DFT results

crystal	space group	case	functional	remark	result
CoIr$_2$In$_3$	P-3m1	-	LDA	-	DOS near E$_F$ (about ±0.2 eV) 0.542 states/eV per atom; spin polarization near E$_F$ 33.28 %; maximum site-projected spin moment 0.568 μB
AlSb	Cmcm	-	LDA	-	DOS near E$_F$ (about ±0.2 eV) 0.336 states/eV per atom; mean Fermi velocity ⟨v$_F$⟩ 8.428 10⁵ m/s
Ag5Cu3	P2/m	-	LDA	-	DOS near E$_F$ (about ±0.2 eV) 0.311 states/eV per atom
Lu$_5$Cu$_4$Al	P4/mmm	-	r²SCAN	-	DOS near E$_F$ (about ±0.2 eV) 0.542 states/eV per atom; isotropic shear modulus μ (Hill approximation) 43.37 GPa; isotropic Young's modulus in the Voigt–Reuss–Hill (VRH) scheme 110.7 GPa; C11 127.9 GPa; C12 55.56 GPa; C13 63.11 GPa
PrNiSi	I4$_1$md	-	PBEsol	-	DOS near E$_F$ (about ±0.2 eV) 2.965 states/eV per atom; spin polarization near E$_F$ 76.55 %; maximum site-projected spin moment 1.840 μB
Hf$_5$C$_4$P	Immm	-	HSE06	-	DOS near E$_F$ (about ±0.2 eV) 0.123 states/eV per atom
IrCu$_3$	C2/m	ε$_{biax}$ = +1% in the (001) plane	N12	-	DOS near E$_F$ (about ±0.2 eV) 0.677 states/eV per atom; mean Fermi velocity ⟨v$_F$⟩ 3.753 10⁵ m/s
SnSTe	P2$_1$/m	-	rVV10	-	DOS near E$_F$ (about ±0.2 eV) 0.168 states/eV per atom; total energy with respect to the P2/m structure -36.06 meV/atom
Ba$_2$FeTaO$_6$	P4/mmm	ε$_{biax}$ = -0.8% in the (001) plane	PBEsol	not the ground state	DOS near E$_F$ (about ±0.2 eV) 0.232 states/eV per atom; spin polarization near E$_F$ -50.80 %; maximum site-projected spin moment 3.276 μB; strain energy per atom 1.964 meV/atom; average in-plane stress (σ$_{xx}$ + σ$_{yy}$)/2 (tensile > 0) -2.766 GPa
V$_2$CrMn	P4/mmm	-	r²SCAN	-	DOS near E$_F$ (about ±0.2 eV) 0.558 states/eV per atom; mean Fermi velocity ⟨v$_F$⟩ 4.602 10⁵ m/s; isotropic shear modulus μ (Hill approximation) 106.9 GPa; isotropic Young's modulus in the Voigt–Reuss–Hill (VRH) scheme 280.5 GPa; C11 385.4 GPa; C12 230.1 GPa
WPdNi$_2$Ge$_2$	P4mm	[110]–[001] shear strain: +2.25%	HSE06	-	DOS near E$_F$ (about ±0.2 eV) 0.444 states/eV per atom; strain energy per atom 1.298 meV/atom; shear stress component 1.382 GPa
MgLa$_3$Fe	Pm-3m	-	r²SCAN	-	DOS near E$_F$ (about ±0.2 eV) 1.041 states/eV per atom
UReB3	P63/mmc	-	mBEEF	-	DOS near E$_F$ (about ±0.2 eV) 0.671 states/eV per atom
MgZrPd$_2$	Cmmm	ε$_{biax}$ = +1.5% in the (100) plane	LDA	-	DOS near E$_F$ (about ±0.2 eV) 0.668 states/eV per atom
RuAl3	P63/mmc	-2% biaxial strain in the (11-20) plane	LDA	-	DOS near E$_F$ (about ±0.2 eV) 0.279 states/eV per atom
MgGa2Te4	I422	at 2 GPa	LDA	-	DOS near E$_F$ (about ±0.2 eV) 0.110 states/eV per atom